AM05 gives Nb3VN5 (No. 8) (remark: doubtful: it includes the strain energy of another functional's geometry) an E_mix (ref. Nb4N5 and V4N5, both I4/m) of 24.58 meV atom⁻¹.